Simulation summary

dimerized Si₀.₅Ge₀.₅(100)-(2×1) with all dimer atoms singly capped by fluorine, etch step (*GeF)(*Si)2SiF + F2(g) → (*Si)2SiF2 + *GeF2 (F2 breaking the Si-Ge dimer bond), at the Si that starts bonded to F at 1.59, Si at 2.35, Si at 2.35 and Ge at 2.47 Å, whose 2.47 Å bond breaks, 1.22 nm² cell | HSE06-D3(BJ)//r2SCAN+rVV10 (remark: its k-points omit Γ, so the gap may be too wide; one random arrangement of the alloy) | theoretical Eg of the thin slab before reaction, surface states included 1.82 eV | energy of the highest occupied state of the initial slab, referenced to vacuum -7.38 eV | pre-reaction lowest unoccupied energy level of the slab with respect to vacuum -5.56 eV | theoretical band gap Eg of the thin slab after reaction (surface states included, any gas-phase product removed) 1.91 eV | highest occupied energy level of the slab relative to vacuum after the reaction step and removal of any gaseous product -7.38 eV | E_LUMO of the reacted slab (E_vac = 0, any gas product removed) -5.48 eV
β-Si₃N₄(0001) with NH₂ at 6.0 × 10¹⁴ cm⁻² and NH at 6.0 × 10¹⁴ cm⁻², reaction N-W(NtBu)2(NMe2)* + N2H4 → N-W(NtBu)2(NHNH2)* + HNMe2 (co-reactant's ligand exchange; following N-H* + W(NtBu)2(NMe2)2 → N-W(NtBu)2(NMe2)* + HNMe2; the grafted W is bonded to one NH of the surface), 1.50 nm² cell | r2SCAN+rVV10 | theoretical thin-slab Eg including surface states prior to reaction 3.52 eV | theoretical thin-slab Eg including surface states after reaction and desorption of any gaseous byproduct 3.23 eV
low-cristobalite SiO₂(101) carrying 4.9 single (Q³) SiOH groups per 100 Å², reaction O-Al(iBu)2* + NH3 → O-Al(iBu)(NH2)* + isobutane (co-reactant's ligand exchange; following O-H* + Al(iBu)3 → O-Al(iBu)2* + isobutane; the grafted Al is bonded to one O and one OH of the surface), 1.63 nm² cell | HSE06-D3(BJ)//r2SCAN+rVV10 | theoretical thin-slab Eg including surface states prior to reaction 5.10 eV | energy of the slab's highest occupied state with respect to vacuum prior to reaction -6.52 eV | lowest unoccupied energy level of the starting slab with respect to vacuum -1.42 eV | theoretical thin-slab Eg at the TS including surface states 5.68 eV | theoretical thin-slab Eg including surface states after reaction and desorption of any gaseous byproduct 6.03 eV | highest occupied level of the slab relative to the vacuum level after the reaction and removal of any gaseous product -7.22 eV
hydroxylated α-Al₂O₃(0001) surface bearing 15.3 bridging OH per nm², reaction O-H* + SnMe(NMe2)3 → O-SnMe(NMe2)2* + HNMe2 (first ligand exchange), 1.37 nm² cell | r2SCAN+rVV10 (remark: other bonds change too) | theoretical thin-slab Eg including surface states after reaction and desorption of any gaseous byproduct 4.19 eV
Ge(111), with one H on each top Ge atom, etch step (*Ge)GeF3 + H2O(g) → *GeH + GeF3(OH)(g) (H2O breaking the last Ge-Ge back bond; once the site has reacted with 2 HF), 1.25 nm² cell | HSE06-D3(BJ)//r2SCAN+rVV10 (remark: its k-points omit Γ, so the gap may be too wide) | theoretical Eg of the thin slab before reaction, surface states included 1.85 eV | energy of the highest occupied state of the initial slab, referenced to vacuum -5.63 eV | pre-reaction lowest unoccupied energy level of the slab with respect to vacuum -3.78 eV
clean 2×1-reconstructed Si(001), reaction SiHCl3(g) → SiCl3* + H* (dissociative adsorption) at facing atoms of two dimer rows (bare Si and bare Si), 2.36 nm² cell | HSE06-D3(BJ)//r2SCAN+rVV10 (remark: a bare dimer is flat rather than buckled in some state; its k-points omit Γ, so the gap may be too wide) | theoretical thin-slab Eg including surface states prior to reaction 0.94 eV | energy of the slab's highest occupied state with respect to vacuum prior to reaction -5.49 eV | lowest unoccupied energy level of the starting slab with respect to vacuum -4.55 eV | theoretical thin-slab Eg at the TS including surface states 0.69 eV | theoretical final-state thin-slab band gap (products adsorbed, surface states included) 0.89 eV
a-Si₂N₂O (1.7 NH₂ nm⁻², 3.4 OH nm⁻², 3.4 NH nm⁻²), etch step (*O)Si(OH)3 + H2O(g) + H2O(g) → *OH + H2O(g) + Si(OH)4(g) (H2O breaking the last Si-O back bond, with a second H2O as the proton's relay; once the site has reacted with 2 H2O), at the Si that starts bonded to O at 1.62, O at 1.63, O at 1.63 and O at 1.68 Å, whose 1.68 Å bond breaks, 1.18 nm² cell | r2SCAN+rVV10 (remark: one patch of a glass that a learned potential made; one site of one small amorphous model; the surface is metastable, as it has a lower form) | theoretical Eg of the thin slab before reaction, surface states included 4.36 eV
bare monoclinic HfO₂(1̄11), reaction SiH4 → SiH3* + H* (dissociative adsorption), 1.31 nm² cell | r2SCAN+rVV10 | theoretical thin-slab Eg including surface states prior to reaction 4.52 eV | theoretical thin-slab Eg at the TS including surface states 3.68 eV | theoretical final-state thin-slab band gap (products adsorbed, surface states included) 3.48 eV
clean rutile-type GeO₂(110), etch step *GeF + HF(g) → *GeF-F + H (on 1 O) (HF splitting its H-F bond; once the site has reacted with 1 HF), 1.07 nm² cell | HSE06-D3(BJ)//r2SCAN+rVV10 (remark: sensitive to the slab's thickness) | theoretical Eg of the thin slab before reaction, surface states included 3.54 eV | energy of the highest occupied state of the initial slab, referenced to vacuum -9.10 eV | pre-reaction lowest unoccupied energy level of the slab with respect to vacuum -5.55 eV